| Crystal | Symmetry | Case | Theory | Remark | Result |
|---|---|---|---|---|---|
| freestanding HfO<sub>2</sub> membrane with (101) faces and 2 cation layers, derived from the tetragonal P42/nmc polymorph | - | indices referred to a 3.6 × 3.6 × 5.2 Å cell, in-plane lattice parameters optimized, as-cut areas used, clean surfaces | r²SCAN+rVV10 | not checked against measurements; the film left that phase as it relaxed, and what it became depends on the search | surface excess energy per unit area relative to the parent crystal, averaged over both sides 1.075 J m⁻²; energy with respect to the bulk monoclinic (P21/c) phase 877.9 meV per cation; magnitude of the vacuum-level step across the film 0.00 eV |
| amorphous 10:1:1 indium-gallium-zinc oxide | - | In atom (bonded to 4 O; to 5 O without the defect; 2.66 Å from the defect) at an O vacancy holding one H (charge -1; as H on metal; the missing O was bonded to 2 In and 1 Ga; nearest metals Ga at 2.0 Å, In at 2.7 Å, In at 3.0 Å, In at 3.1 Å and In at 3.4 Å) | LAK on r²SCAN geometries | such values missed their lab check, which had only other elements; a learned potential made the glass; it may ionize in a larger cell; metals trap two of the electrons, and in HSE06 such forms are almost never as stable as charge +1; includes a lasting rearrangement of the glass; the sign means little, as η is near 1 | indium-115 quadrupolar coupling C_Q -203 MHz |
| amorphous Ta2O5 with 4.7 OH per nm² | - | reaction [C4H9S]* + MoCl5 → Cl* + [C4H9S]MoCl4 at a full inhibitor layer of butanethiol (bound by BuSH + OH* → C4H9S* + H2O; 3.1 per nm²), 1.27 nm² cell | r²SCAN+rVV10 | not checked against measurements; in the adsorbed product the ligand only bridges to the surface; one patch of a glass that a learned potential made; other bonds change too; the slab has a lower form | ΔE<sub>r</sub> for forming the adsorbed products from the non-interacting reactants -1.25 eV |
| ferromagnetic Ni(111) with one Ni atom at a depth of 2.0 Å replaced by Al | - | - | r²SCAN+rVV10 on rescaled rev-vdW-DF2 geometries | the same calculation in rev-vdW-DF2 missed its lab check on pure metals | formation energy of substitutional Al on the Ni site, referenced to solid Al and ferromagnetic solid Ni -1.54 eV; solute segregation energy (zero at the corresponding site 4.0 Å deep, negative where this site is more stable) -0.10 eV |
| Al(C<sub>2</sub>H<sub>5</sub>)<sub>2</sub>F/Al<sub>3</sub>Ti(110) (Al-terminated) | - | - | rev-vdW-DF2 | this method missed its lab check on binding energies; some starts fell apart, so it may be short-lived | ΔG of adsorption at 200 °C and a pressure of 10 Pa, harmonic adsorbate model -0.01 eV; ΔG of adsorption at 300 °C and a pressure of 10 Pa, harmonic adsorbate model 0.27 eV; ΔG of adsorption at 400 °C and a pressure of 10 Pa, harmonic adsorbate model 0.54 eV |
| isolated neutral Sc–Sb atom pair | - | lowest potential curve found, separated-atom asymptote set to zero | scalar-relativistic CCSD(T) | not checked against measurements | interaction energy ΔE<sub>int</sub> at 0.6 Å 1042.6 eV; interaction energy ΔE<sub>int</sub> at 0.7 Å 611.0 eV; interaction energy ΔE<sub>int</sub> at 0.8 Å 382.1 eV; interaction energy ΔE<sub>int</sub> at 0.9 Å 251.3 eV; interaction energy ΔE<sub>int</sub> at 1 Å 170.0 eV; interaction energy ΔE<sub>int</sub> at 1.1 Å 115.9 eV |
| amorphous 1:3:6 indium-gallium-zinc oxide | - | O atom (neighbours Ga at 1.89 Å (which has 4 O), Ga at 1.97 Å (3 O), Zn at 2.15 Å (5 O), Zn at 2.18 Å (4 O); 2.55 Å from the defect) at an O vacancy holding one H (charge -1; as H on metal; the missing O was bonded to 2 Ga and 1 Zn; nearest metals Ga at 1.8 Å, Zn at 2.0 Å, Ga at 2.4 Å, Zn at 2.5 Å and Zn at 3.1 Å) | r²SCAN | not checked against measurements; a learned potential made the glass; it may ionize in a larger cell; metals trap two of the electrons, and in HSE06 such forms are almost never as stable as charge +1; without the cell's charged background, about 0.2 eV higher per unit of positive charge; with the core hole its sign may differ | O 1s binding energy shift in the initial-state approximation, relative to the O mean in the pristine film 0.17 eV; O 1s binding energy shift without final-state effects, relative to the same atom in the absence of the defect -0.33 eV |
| adlayer of Cp on Si-terminated HfSi(210) (axes b < c < a) | - | lateral cell area: 2.14 nm² | rev-vdW-DF2 | not checked against measurements; a forced packing, past saturation | E<sub>f</sub> per adsorbate at 4.7 nm⁻² (average, referenced to CH<sub>4</sub>(g) and H<sub>2</sub>(g)) 5.57 eV |
| the asymmetric 50.1° grain boundary (2 -3 0)/(-2 8 -7) (Σ39) in bcc W | - | - | LAK + Landauer transport | the same calculation in r2SCAN missed its lab check | AR 1.97 fΩ m²; R̄ (incident from (2 -3 0) grain) 59.0 %; R̄ (incident from (-2 8 -7) grain) 58.4 %; specific Landauer conductance (per unit area) 0.2974 ×10¹⁵ S/m² |
| the second transition state in the aqueous cleavage of the Si-O bond of Si(OH)3-OPO(OH)2 (a cluster model of phosphosilicate glass) by water (helped by H3PO4) | - | 3 further explicit waters, etchant at 1 mol/L, associative path; at this point: H transfer | ωB97M-V/SMD//B3LYP-D4 | - | Wiberg bond order between the central Si and the leaving O 0.47; q<sub>IAO</sub>(central Si) 1.89 e; IAO charge on the leaving O -0.97 e |
| gas-phase reaction TeH(SMe) → Te + MeSH | - | - | transition-state theory on ωB97M(2)//PBE0-D3(BJ) | not checked against measurements; the products need a change of spin | log10[k∞(200 °C)/s⁻¹] -1.3; log10[k∞(300 °C)/s⁻¹] 1.2; log10[k∞(400 °C)/s⁻¹] 3.0 |
| tetragonal (P42/nmc) phase of ZrO<sub>2</sub> doped with Ca on 3.12% of cation sites, with 1.56% of the O sites vacant for charge compensation | - | lattice-matched to the polar phase's (111) plane under +1% biaxial strain, own minimum-energy orientation, cation disorder from a single Zr<sub>31</sub>CaO<sub>63</sub> SQS | r²SCAN+rVV10 | - | average Bader charge per Ca atom 1.58 e; average Bader charge per Zr atom 2.69 e; average Bader charge per O atom -1.35 e |
| the gas-phase dissociative ionization e⁻ + SnEt2Cl → SnEt2⁺ + Cl + 2 e⁻ | - | - | ωB97M-V//ωB97X-D3(BJ) | not checked against measurements | thermodynamic energy threshold E<sub>thr</sub> at 0 K 10.47 eV |
| the reaction Si2Cl6* → 2 SiCl3* on Ni/Si-terminated NiSi(111) | - | - | RPBE//rev-vdW-DF2 | only an estimate, as no saddle converged; the reactant is unbound in this method, so this means little | forward activation barrier from the adsorbed reactant 1.16 eV |
| gas-phase reaction MgCp(NCO) → MgCp + NCO | - | - | a collision-limit estimate on ωB97M(2)//PBE0-D3(BJ) | not checked against measurements | log10 of the upper limit to the high-pressure-limit rate constant (s⁻¹) at 200 °C -33.1; log10 of the upper limit to the high-pressure-limit rate constant (s⁻¹) at 300 °C -24.1; log10 of the upper limit to the high-pressure-limit rate constant (s⁻¹) at 400 °C -17.8 |
| a-Si<sub>3</sub>N<sub>4</sub> with 4.3 NH<sub>2</sub>/nm² and 4.3 NH/nm² | - | reaction N-[C3H7Cl2Si]* + MoCl5 → N-MoCl4* + [C3H7Cl2Si]Cl at a full inhibitor layer of trichloro(propyl)silane (bound by Si(nPr)Cl3 + H* → SiC3H7Cl2* + HCl; 2.6 per nm²), 1.16 nm² slab cell, gas phase at 10 Pa | transition-state theory on optB88-vdW//r²SCAN+rVV10 | not checked against measurements; from a constrained structure, not a true saddle; its edge-sharing tetrahedra may be unusually reactive; one patch of a glass that a learned potential made; the slab has a lower form; with estimated vibrations | lg(k/s⁻¹) for the reaction starting from the adsorbed state, 400 °C -18.0 |
| monoclinic zirconia | - | Ir replacing Zr (IrZr), charge-state-specific ground-state geometry | r²SCAN | not checked against measurements | P<sub>min</sub> (q = -1, E<sub>F</sub> at VBM), lowest principal value of the elastic dipole tensor P<sub>ij</sub> (P > 0 for expansion) -7.2 eV; middle principal elastic dipole moment at charge -1, Fermi level at VBM (sign convention: positive expands the crystal) 0.8 eV; largest principal value of the elastic dipole tensor in charge state -1 with the Fermi level at the VBM (positive for lattice expansion) 6.1 eV |
| amorphous In-Ga-Zn oxide (In:Ga:Zn = 1:1:2) | - | O atom (bonded to 1 In and 3 Zn at 1.91 to 2.26 Å), defect-free, quenched sample 5 | HSE06 on r²SCAN geometries | such values missed their lab check; a learned potential made the glass | ¹⁷O NMR quadrupolar coupling parameter C_Q 2.51 MHz |
| CH<sub>3</sub>CHCH<sub>2</sub> on Ru/Si-terminated RuSi(110) (CsCl prototype) | - | - | r²SCAN+rVV10//rev-vdW-DF2 | the same calculation in rev-vdW-DF2 missed its lab check on binding energies | ΔG of adsorption at 200 °C and a pressure of 10 Pa, harmonic adsorbate model 0.28 eV; ΔG of adsorption at 300 °C and a pressure of 10 Pa, harmonic adsorbate model 0.54 eV; ΔG of adsorption at 400 °C and a pressure of 10 Pa, harmonic adsorbate model 0.80 eV |
| gas-phase dissociation In(OMe)3 → In(OMe)2 + OCH3 | - | - | PBE0-D3(BJ)//ωB97X-D3(BJ) | not checked against measurements | bond dissociation energy D_0 2.56 eV |
| an adlayer of CH3O on Si-terminated Mo3Si(110) | - | 1.35 nm² cell | rev-vdW-DF2 | - | WF at 7.4 per nm² 3.60 eV; average QTAIM (Bader) charge per adsorbate at 7.4 nm⁻² -0.81 e; WF at 8.9 per nm² 3.05 eV; average QTAIM (Bader) charge per adsorbate at 8.9 nm⁻² -0.81 e; WF at 9.6 per nm² 3.05 eV; average QTAIM (Bader) charge per adsorbate at 9.6 nm⁻² -0.78 e |
| cubic zinc-blende AlN with 12.5% of the cations substituted by Zn and 12.5% by Ti | - | zero pressure, one Al<sub>36</sub>Zn<sub>6</sub>Ti<sub>6</sub>N<sub>48</sub> SQS | r²SCAN+rVV10 | - | unit-cell volume per cation site 21.56 Å^3 |
| Mo on an outer site of N in free-standing monolayer MoSi2N4 | - | - | r²SCAN+rVV10 | not checked against measurements | formation energy when neutral (from bcc Mo and N2 gas) 7.58 eV |
| magnesium- and silicon-codoped wurtzite Al<sub>0.75</sub>Sc<sub>0.25</sub>N, with 2.08% and 2.08% of cation sites occupied, respectively | - | zero pressure, one Al<sub>34</sub>Sc<sub>12</sub>SiMgN<sub>48</sub> SQS | DFT-LDA | - | basal-plane static dielectric constant at fixed strain 9.43; c-axis static dielectric constant, strain-clamped 12.52 |
| amorphous 2:1:2 indium-gallium-zinc oxide | - | O atom (neighbours Zn at 2.01 Å (which has 4 O), Zn at 2.03 Å (4 O), In at 2.14 Å (5 O), In at 2.31 Å (4 O); 2.43 Å from the defect) at an O vacancy (charge 0; the missing O was bonded to 3 In and 1 Ga; nearest metals Ga at 1.6 Å, In at 1.9 Å, In at 2.4 Å, In at 2.4 Å and Ga at 3.5 Å) | r²SCAN with half a core hole | such values missed their lab check; a learned potential made the glass | O K-edge XANES onset shift (same atom, with defect minus without) -0.10 eV; O K-edge XAS centroid shift vs. the same atom in the defect-free structure -0.31 eV |
| layered hexagonal GaN doped with 8.33 cat% Sc, held flat | - | zero pressure, one Ga<sub>44</sub>Sc<sub>4</sub>N<sub>48</sub> SQS | GGA-PBEsol | not checked against measurements | relative energy with respect to the wurtzite phase 389.2 meV per formula unit |
| a shorted capacitor of tetragonal (P4mm) KNbO3 (001) between MoO2-ended SrMoO3(001) electrodes | - | 17 cation planes thick, ending in KO, cubic perovskite SrMoO3 strained to fit the film, abrupt single-domain model, planes counted from the interface that the polarization points away from | r²SCAN+rVV10 | not checked against measurements | local cation–anion polar displacement normal to the interface at cation plane 7 0.08 Å; local cation–anion polar displacement normal to the interface at cation plane 8 0.14 Å; local cation–anion polar displacement normal to the interface at cation plane 9 0.08 Å; local cation–anion polar displacement normal to the interface at cation plane 10 0.13 Å; local cation–anion polar displacement normal to the interface at cation plane 11 0.08 Å; local cation–anion polar displacement normal to the interface at cation plane 12 0.13 Å |
| low-cristobalite SiO<sub>2</sub>(101) with 4.9 single silanol groups per square nanometre | - | reaction O-WF5* + SiH4 → O-WHF4* + SiH3F (ligand swap with a co-reactant; following O-H* + WF6 → O-WF5* + HF; the grafted W is bonded to one O of the surface), lateral cell area of 1.63 nm² | r²SCAN+rVV10 | - | W-H internuclear distance across the new bond in the optimized product structure 1.71 Å |
| step in which adsorbed CH2C(O)CCHCHC and adsorbed O react to give adsorbed CHC(O)CCHCHC and adsorbed OH on Rh(211) | - | - | RPBE//rev-vdW-DF2 | not checked against measurements | energy of reaction with all species adsorbed separately 0.04 eV |
| amorphous In-Ga oxide (In:Ga = 3:1) | - | O atom (bonded to 3 In and 1 Ga at 2.02 to 2.13 Å), defect-free, quenched sample 1 | HSE06 on r²SCAN geometries | such values missed their lab check; a learned potential made the glass | ¹⁷O NMR quadrupolar coupling parameter C_Q 0.37 MHz |
| zinc-blende GaP | F-43m | Ge on Ga's site, charge +1 | r²SCAN | - | Ge displacement from the ideal lattice site 0.00 Å |
| gaseous AuCl(PMe3) | - | name: chloro(trimethylphosphine)gold | ωB97M-V//ωB97X-D3(BJ) | - | ΔE<sub>relax</sub> (cation, neutral geometry → cation geometry) -0.23 eV |